First-principles data

formula & space group & case & theory & remark & result \\
\hline
Zn2Hg2SSe2Te & Amm2 & - & r2SCAN & - & absorption edge at α = 10 μm⁻¹ 2.060 eV; power reflection coefficient at 589 nm 29.90 %; refractive index at a wavelength of 589 nm 3.324; imaginary refractive index (589 nm) 0.520; refractive index at a wavelength of 193 nm 1.990; imaginary refractive index (193 nm) 1.749 \\
CsRb3S2 & P-4m2 & - & SevenNet-0 (machine-learned potential) & - & average volume per atom 41.9 Å³/atom \\
SrPbF6 & R-3 & on the lattice of SrSnF6 & HSE06+BSE & - & EB of the lowest-lying direct exciton 3.284 eV; optical gap (lowest bright exciton) 3.292 eV; 589 nm refractive index with excitonic contributions included 1.548 \\
C4H5N3O5 & P-1 & at 3 GPa & r2SCAN+D3(BJ) & - & distance from hydrogen to the furthest atom in its first coordination sphere 1.074 Å; relative volume variation -11.27 % \\
ZrPo & P6_3/mmc & uniaxial strain ε = +1% along [1-100] & r2SCAN+SOC & doubtful & ⟨vF⟩ 3.489 10⁵ m/s \\
Cu3Au-type PtCu3 & - & +3% [110] uniaxial strain, lateral dimensions fixed & r2SCAN+SOC & doubtful & ⟨vF⟩ 5.275 10⁵ m/s \\
CoCu2 & P-3m1 & under biaxial strain of -1.5% in the (0001) plane & PBEsol & - & average volume per atom 10.8 Å³/atom \\
Cs3NaAu2Sb2 & Pm & - & PBEsol & doubtful & hole effective mass mh* harmonically averaged over directions 1.249 m_e \\